First-principles data

When an O atom (bonded to 1 In, 1 Ga and 2 Zn; 3.55 Å from the defect) at interstitial H (charge +1; as a hydroxyl; nearest metals Zn at 2.6 Å, Ga at 2.6 Å, Zn at 2.7 Å, In at 2.8 Å and In at 3.2 Å) in amorphous InGaZnO4 (cooled at 3 K/ps) is calculated with r2SCAN meta-GGA (remark: such values missed their lab check; a learned potential made the glass; includes a lasting rearrangement of the glass), the quadrupole coupling C_Q of ¹⁷O is 3.42 MHz and the field-gradient asymmetry η is 0.71.
When N in an interstitial position (N_i) in elemental silicon-I (total magnetic moment 1 μB for q = 0 and 0 μB for q = -1, metastable configuration at q = -1) is calculated with r2SCAN meta-GGA (remark: one charge would lose its carrier to a band; such barriers missed their lab check, and real ones can be far lower), the classical capture barrier from the configuration-coordinate curves (electron capture at charge 0) is 0.04 eV, the Marcus capture barrier (electron capture at charge 0) is 0.04 eV and the Marcus capture barrier (hole capture at charge -1) is 0.82 eV.
When Y interstitial in carbon-doped oxide (SiCOH) with CH3:Si = 2:3 (charge 0 e, most stable site in each amorphous cell, cell-averaged) is calculated with PBEsol on r2SCAN geometries (remark: not checked against measurements; the glass is a bond-switching model), the solution energy (against bulk Y) is 1.13 eV and the solution energy (against a free Y atom) is -3.48 eV.
When interstitial F in amorphous Ga-Zn oxide (Ga:Zn = 1:5) (at a site where it rests at charge -1 as a fluoride ion, with F bonded to Ga at 1.89 Å, Zn at 2.01 Å, Fermi level at the conduction band minimum, against ½F2) is calculated with HSE06 hybrid DFT (remark: a learned potential made the glass; not checked against measurements; one site in one model), the formation energy (charge -1) is -3.57 eV.
We ran DD-r2SCAN on Ru on Zr's site in monoclinic ZrO2 (space group P21/c) (net spin 1 μB at charge -1 and 0 μB at charge -2) and found that its transition level above valence band (-1/-2) is 4.43 eV and its transition level below conduction band (-1/-2) is 1.58 eV.
We ran r2SCAN on r2SCAN+rVV10 geometries on a surface N atom (bonded to Si, and to W of the adsorbate; accepting an H bond from N; level with the adsorbate-free surface's top heavy atom) beside the adsorbed product of the step N-WF5* + NH3 → N-WF4(NH2)* + HF (earlier: WF6 binds at N-H and loses F as HF) on β-Si3N4(0001) termination carrying 6.0 NH2 + 6.0 NH per nm² (surface coverage 0.67 nm⁻²) (remark: the product may have lower forms) and found that its Bader charge of N (ground state) is -1.56 e and its Bader charge of N (with the core hole, counting its charge) is -1.29 e.
We ran DFT-LDA on wurtzite Zn0.67Mg0.33O with Se on 8.33% of the anion sites (stress-free, one quasi-random Zn32Mg16O44Se4 cell) (remark: the same calculation in r2SCAN+rVV10 missed its lab check) and found that its optical permittivity perpendicular to c is 4.41 and its optical permittivity along c is 4.58.
When O substituting for C (OC) in 4H-carborundum (4H, hexagonal C site, charge state +1, 1 unpaired electron, defect concentration 1×10²⁰ cm⁻³, free-carrier scattering neglected) is calculated with PBEsol (partly with r2SCAN force constants) + T-matrix and Boltzmann transport (remark: the same calculation in r2SCAN missed its lab check on dopants that give free carriers; leaves out scattering by the defect's spin or reorientation; from a small supercell, whose images affect the defect strongly), the mean phonon-defect scattering rate from the mass change alone (2 THz) is 0.0016 ns⁻¹, the mean phonon-defect scattering rate from the mass change alone (3 THz) is 0.0085 ns⁻¹, the mean phonon-defect scattering rate from the mass change alone (4 THz) is 0.028 ns⁻¹, the mean phonon-defect scattering rate from the mass change alone (6 THz) is 0.16 ns⁻¹, the mean phonon-defect scattering rate from the mass change alone (8 THz) is 0.93 ns⁻¹ and the mean phonon-defect scattering rate from the mass change alone (12 THz) is 0.74 ns⁻¹.
We ran RPBE on the Σ3 (441)/(225)[1-10] asymmetric tilt grain boundary in fcc Rh (remark: not checked against measurements) and found that its work of separation is 3.64 J/m².
When the etch step (*O)3Si(CH3) + HF(g) → (*O)2SiF(CH3) + *OH (HF breaking the Si-O back bond) on α-cristobalite SiO2(101) surface with 4.9 single silanols/nm² (1.63 nm² supercell) is calculated with r2SCAN+rVV10, the change in the cell's outward dipole (with the products adsorbed, from the surface before the step) is 0.03 e Å.
When c-[C(C(C)(CH3))CCC(CH2)CHCH]* + O* → c-[C(C(C)(CH3))CCC(CH)CHCH]* + OH* on Ru(0001) is calculated with RPBE//rev-vdW-DF2, the activation barrier from the separately adsorbed reactants is 1.54 eV.
We ran harmonic transition-state theory on rev-vdW-DF2 on the elementary step cyclo[CH2CH2CH2CH2CH]* → cyclo[CH2CH2CH2CHCH]* + H* on the Al/Sc-terminated Al3Sc(111) surface (remark: this method missed its lab check on barriers) and found that its log10 of the forward rate constant in s⁻¹ (200 °C) is 7.9, its log10 of the forward rate constant in s⁻¹ (300 °C) is 8.9, its log10 of the forward rate constant in s⁻¹ (400 °C) is 9.5 and its log10 of the backward rate constant in s⁻¹ (300 °C, per site at unit coverages) is 8.0.
When polar o-HfO2 with 18.8% of the cations replaced by Sb and 4.69% of the O sites left vacant as compensation (all stresses relaxed to zero, one SQS model Hf26Sb6O61, homogeneous (not domain-wall) switching with polar and spacer layers swapped) is calculated with r2SCAN+rVV10 (remark: not checked against measurements), the energy of the reversed state relative to the start, with the dopants left in place is 48.6 meV per formula unit and the spontaneous polarization (half the charge switched along c) is 34.5 μC/cm².
We ran HSE06 on r2SCAN geometries on an In atom (neighbours O at 2.05, 2.08, 2.12, 2.25 and 2.47 Å; nearest metal Zn at 2.94 Å; 6.4 Å from the defect) at an O vacancy holding one H (charge 0; as H on metal; the missing O was bonded to 3 In and 1 Zn; nearest metals Zn at 1.9 Å, In at 2.5 Å, Zn at 2.6 Å, In at 2.6 Å and In at 2.8 Å) in amorphous In-Ga-Zn oxide (In:Ga:Zn = 5:1:6) (remark: a learned potential made the glass; the structure isn't a minimum in HSE06; it may ionize in a larger cell; this form is never the stable one in HSE06) and found that its net s spin on the atom (in its PAW sphere) is 0.005 electrons, its net p spin on the atom (in its PAW sphere) is 0.000 electrons and its net d spin on the atom (in its PAW sphere) is 0.000 electrons.
When an In atom (bonded to 6 O; to 5 O without the defect; 2.49 Å from the defect) at interstitial H (charge +1; as a hydroxyl; nearest metals In at 2.5 Å, In at 2.7 Å, In at 2.7 Å, In at 2.9 Å and In at 3.0 Å) in amorphous In-Ga-O with In:Ga = 3:1 is calculated with HSE06 on r2SCAN geometries (remark: such values missed their lab check, which had only other elements; a learned potential made the glass; includes a lasting rearrangement of the glass), the quadrupole coupling C_Q of ¹¹⁵In is 184 MHz.
When atomic Cl overlayer on the Al-Ru co-terminated (110) face of RuAl (1.01 nm² surface supercell) is calculated with optB88-vdW//rev-vdW-DF2 (remark: not checked against measurements), the mean formation energy per adsorbate (10.9 per nm², against Cl2(g)) is -1.78 eV and the mean formation energy per adsorbate (11.8 per nm², against Cl2(g)) is -1.65 eV.
When a freestanding 0.63 nm (001) film of orthorhombic iridium monosilicide (space group Pnma) ([100] transport at 300 K, 8 atomic layers, two Si-terminated surfaces with an as-cut outer Si–Ir interlayer distance of 0.89 Å) is calculated with PBEsol on rescaled r2SCAN geometries (remark: not checked against measurements), the ballistic conductance per width is 1.77 G₀/nm, the ballistic conductance per cross-sectional area is 0.219 ×10¹⁵ S/m², the ratio to the bulk's ballistic conductance per area is 1.09 and the ratio to the bulk's conductivity (at the same constant relaxation time) is 1.38.
When the reaction H2S(g) → S(surface) + H2(g) on initially bare Cu(111), after adsorbing 18.2 S per nm² (0.66 nm² cell) is calculated with r2SCAN+rVV10 (remark: this method missed its lab check; a rebuilt layer, which a real surface needn't reach), the mean reaction energy (from zero up to this coverage) is -0.69 eV.
When interstitial O at the coincidence interface of Al-terminated θ-CuAl2(001) with two sheets of graphene (one solute atom per 1.08 nm², matched at 3:20 surface cells, rotated by 15°, graphene strained by 3.5% and -0.4%) is calculated with rev-vdW-DF2 (remark: not checked against measurements; an idealized interface, with no sites tried inside the graphene), the segregation energy from an interstitial site in bulk CuAl2 (negative if bound) (most stable site) is -0.41 eV.
When hydrogen interstitial (H_i) in amorphous Ga-Zn oxide with Ga:Zn = 5:1 (structure 5, 174 atoms per cell) is calculated with HISS (remark: a learned potential made the glass; the activation energy is too high, to judge by measurements), the long-range migration barrier from the deepest site (charge +1) is 1.34 eV.
We ran ωB97M-V/C-PCM//B3LYP-D4 on the aqueous cleavage of the Si-N bond of Si(CH3)3-NHSiH3 (a cluster model of SiCN) by HF (3 further explicit waters, etchant at 1 mol/L, associative path) (remark: this method missed its lab check) and found that its Gibbs energy of the reactant complex relative to the separated reactants (25 °C) is 33.6 kJ/mol, its Gibbs energy of the first transition state relative to the separated reactants (Si-F forms, 25 °C) is 65.2 kJ/mol, its Gibbs energy of the intermediate relative to the separated reactants (adduct, 25 °C) is 15.8 kJ/mol, its Gibbs energy of the second transition state relative to the separated reactants (Si-N breaks, 25 °C) is 16.0 kJ/mol and its Gibbs energy of the product complex relative to the separated reactants (25 °C) is -19.8 kJ/mol.
When an O atom (bonded to 2 In and 2 Zn; 3.83 Å from the defect) at an O vacancy (charge +2; the missing O was bonded to 2 In and 2 Zn; nearest metals In at 2.2 Å, Zn at 2.3 Å, Zn at 2.4 Å, In at 2.6 Å and Zn at 3.4 Å) in amorphous In-Zn-O with In:Zn = 1:2 is calculated with HSE06 on r2SCAN geometries (remark: such values missed their lab check; a learned potential made the glass; includes a lasting rearrangement of the glass; the sign means little, as η is near 1), the quadrupole coupling C_Q of ¹⁷O is 4.22 MHz.
When oxygen vacancy in amorphous In–Ga–O (In:Ga = 1:1) is calculated with HISS (remark: a learned potential made the glass; not checked against measurements), the standard deviation over samples of the transition level (+2/0, between each charge's most stable site) is 0.18 eV.
We ran rev-vdW-DF2 on the splitting of surface-bound N2H4 into 2 surface-bound NH2 fragments on molybdenum(110) with a pre-existing bromine coverage of 3.6 atoms per nm² (1.12 nm² surface supercell) (remark: this method missed its lab check on clean surfaces' barriers) and found that its activation barrier from the adsorbed reactant is 0.32 eV, its reverse activation barrier from the separately adsorbed products is 2.88 eV and its energy of the transition state less that on the clean surface, both relative to the gas is 0.03 eV.